When FrCsAgTlCl6 (F-43m) is calculated with DFT-PBEsol, the longitudinal speed of sound in a polycrystal is 3.089 km/s, the transverse speed of sound in a polycrystal is 1.505 km/s and the elastic Debye temperature is 164.2 K.

When Mn2Co3Al (Cmmm) is calculated with DFT-PBEsol, the longitudinal speed of sound in a polycrystal is 6.969 km/s, the transverse speed of sound in a polycrystal is 3.898 km/s and the elastic Debye temperature is 578.9 K.

We ran DFT-PBEsol on NbNiAl (F-43m) and found that its longitudinal speed of sound in a polycrystal is 6.605 km/s, its transverse speed of sound in a polycrystal is 3.669 km/s and its elastic Debye temperature is 487.1 K.

When Y4AgAu3Te2 (Imm2) is calculated with DFT (r2SCAN), the longitudinal speed of sound in a polycrystal is 3.304 km/s, the transverse speed of sound in a polycrystal is 1.363 km/s and the elastic Debye temperature is 153.7 K.

We ran DFT-PBEsol on silver tetrathiophosphate (P-43m) and found that its longitudinal speed of sound in a polycrystal is 4.213 km/s, its transverse speed of sound in a polycrystal is 1.745 km/s and its elastic Debye temperature is 213.4 K.

When Al3GaO4 (P1) is calculated with DFT-PBEsol, the longitudinal speed of sound in a polycrystal is 7.130 km/s, the transverse speed of sound in a polycrystal is 3.713 km/s and the elastic Debye temperature is 502.9 K.

We ran PET-MAD-S 1.6+D3(BJ) (machine-learned potential) on Rb2Pt (Fm-3m) and found that its longitudinal speed of sound in a polycrystal is 2.269 km/s, its transverse speed of sound in a polycrystal is 1.131 km/s and its elastic Debye temperature is 111.8 K.

When WMo2Mn (F-43m) is calculated with MACE-MPA-0 (machine-learned potential), the longitudinal speed of sound in a polycrystal is 5.684 km/s, the transverse speed of sound in a polycrystal is 2.935 km/s and the elastic Debye temperature is 397.4 K.

When Mg3Hf2TiZr3Pd3 (Cmm2) is calculated with DFT-PBEsol (remark: doubtful: it relaxed to a cell whose proportions differ from the given one's by over 8%), the longitudinal speed of sound in a polycrystal is 4.426 km/s, the transverse speed of sound in a polycrystal is 2.359 km/s and the elastic Debye temperature is 293.9 K.

When Cs2PbZnF6 (Fm-3m) is calculated with PET-MAD-S 1.6+D3(BJ) (machine-learned potential), the longitudinal speed of sound in a polycrystal is 3.939 km/s, the transverse speed of sound in a polycrystal is 2.041 km/s and the elastic Debye temperature is 259.8 K.

When CuNiP (F-43m) is calculated with PET-OMat-S (machine-learned potential), the longitudinal speed of sound in a polycrystal is 5.673 km/s, the transverse speed of sound in a polycrystal is 2.728 km/s and the elastic Debye temperature is 390.5 K.

When Y3PbC (Pm-3m) is calculated with PET-OMAD-S (machine-learned potential), the longitudinal speed of sound in a polycrystal is 4.813 km/s, the transverse speed of sound in a polycrystal is 2.996 km/s and the elastic Debye temperature is 346.1 K.

When Fe7Pt (Im-3m) is calculated with SevenNet-0 (machine-learned potential), the longitudinal speed of sound in a polycrystal is 4.845 km/s, the transverse speed of sound in a polycrystal is 2.272 km/s and the elastic Debye temperature is 328.1 K.

When Sc3In3Sn2GeAl3 (P-1) is calculated with DFT-PBEsol, the longitudinal speed of sound in a polycrystal is 4.466 km/s, the transverse speed of sound in a polycrystal is 2.337 km/s and the elastic Debye temperature is 285.8 K.

We ran DFT-PBEsol on TiMo2 (Cmcm) and found that its longitudinal speed of sound in a polycrystal is 6.074 km/s, its transverse speed of sound in a polycrystal is 2.980 km/s and its elastic Debye temperature is 401.0 K.

When Li4Mg2Cd2BiSb3 (Fmm2) is calculated with DFT-PBEsol, the longitudinal speed of sound in a polycrystal is 3.801 km/s, the transverse speed of sound in a polycrystal is 2.207 km/s and the elastic Debye temperature is 251.0 K.

We ran PET-OMat-S (machine-learned potential) on ScTiAl4 (F-43m) and found that its longitudinal speed of sound in a polycrystal is 7.982 km/s, its transverse speed of sound in a polycrystal is 4.990 km/s and its elastic Debye temperature is 634.6 K.

When RuW2N3 (Cm) is calculated with DFT-PBEsol, the longitudinal speed of sound in a polycrystal is 6.135 km/s, the transverse speed of sound in a polycrystal is 3.249 km/s and the elastic Debye temperature is 493.9 K.

We ran PET-MAD-S 1.6+D3(BJ) (machine-learned potential) on LiHfPdAl (F-43m) and found that its longitudinal speed of sound in a polycrystal is 4.941 km/s, its transverse speed of sound in a polycrystal is 2.728 km/s and its elastic Debye temperature is 364.0 K.

When Nb3Ru2Mo (Amm2) is calculated with DFT-PBEsol, the longitudinal speed of sound in a polycrystal is 5.956 km/s, the transverse speed of sound in a polycrystal is 3.026 km/s and the elastic Debye temperature is 403.0 K.

When Mo6GaSb (Pm-3) is calculated with PET-OMat-S (machine-learned potential), the longitudinal speed of sound in a polycrystal is 6.084 km/s, the transverse speed of sound in a polycrystal is 3.318 km/s and the elastic Debye temperature is 437.7 K.

We ran hybrid DFT (HSE06) on AuNi7 (Fm-3m) (remark: doubtful) and found that its longitudinal speed of sound in a polycrystal is 5.503 km/s, its transverse speed of sound in a polycrystal is 3.341 km/s and its elastic Debye temperature is 476.2 K.

When In2GaAl2As5 (Imm2) is calculated with DFT-PBEsol, the longitudinal speed of sound in a polycrystal is 4.744 km/s, the transverse speed of sound in a polycrystal is 2.637 km/s and the elastic Debye temperature is 299.8 K.

We ran DFT-PBEsol on La2CuAl3 (Cm) and found that its longitudinal speed of sound in a polycrystal is 4.603 km/s, its transverse speed of sound in a polycrystal is 2.732 km/s and its elastic Debye temperature is 322.1 K.

We ran DFT-PBEsol on AlIn3AsBi3 (Pmm2) and found that its longitudinal speed of sound in a polycrystal is 3.120 km/s, its transverse speed of sound in a polycrystal is 1.624 km/s and its elastic Debye temperature is 167.8 K.

When Ti2GeSi2 (Immm) is calculated with DFT-PBEsol, the longitudinal speed of sound in a polycrystal is 7.191 km/s, the transverse speed of sound in a polycrystal is 4.291 km/s and the elastic Debye temperature is 572.2 K.

When MgTiCuZn (F-43m) is calculated with PET-MAD-S 1.6 (machine-learned potential), the longitudinal speed of sound in a polycrystal is 5.444 km/s, the transverse speed of sound in a polycrystal is 2.959 km/s and the elastic Debye temperature is 398.1 K.

We ran DFT-PBEsol on LiCuGa2Se2S2 (C2) and found that its longitudinal speed of sound in a polycrystal is 4.625 km/s, its transverse speed of sound in a polycrystal is 2.444 km/s and its elastic Debye temperature is 297.8 K.

When Sc4As3Se (Pm-3m) is calculated with PET-OMAD-S (machine-learned potential), the longitudinal speed of sound in a polycrystal is 5.633 km/s, the transverse speed of sound in a polycrystal is 3.250 km/s and the elastic Debye temperature is 397.4 K.

When Zr2HfTi3O2 (Imm2) is calculated with DFT-PBEsol, the longitudinal speed of sound in a polycrystal is 5.992 km/s, the transverse speed of sound in a polycrystal is 3.423 km/s and the elastic Debye temperature is 458.7 K.

We ran SevenNet-0 (machine-learned potential) on Ba2ZnPb (Fm-3m) and found that its longitudinal speed of sound in a polycrystal is 2.207 km/s, its transverse speed of sound in a polycrystal is 1.081 km/s and its elastic Debye temperature is 107.2 K.

When Fe3MnB2 (Fmm2) is calculated with DFT-PBEsol, the longitudinal speed of sound in a polycrystal is 7.584 km/s, the transverse speed of sound in a polycrystal is 4.575 km/s and the elastic Debye temperature is 735.8 K.